Simulation summary

orthorhombic Si4 Ta1 Ti3 in Pmmm, no. 47
functional: PBE
ΔE_f: -0.46 eV/atom

monoclinic ordered PdNiGe0.5Si1.5 in Pm, no. 6
functional: WC
remark: doubtful: it includes the strain energy of another functional's geometry
ΔE_f: -0.51 eV/atom

hexagonal-diamond Ge, uniaxial [11-20] strain of -1.5%
functional: PBEsol
strain averaged over the two transverse directions: 0.242 %

Cd3SeTe2 in C222, -3% biaxial strain in the (100) plane
functional: MACE-MPA-0 (machine-learned potential)
energy relative to the unstrained structure: 11.65 meV atom⁻¹
mean in-plane normal stress in the tension-positive convention: -2.011 GPa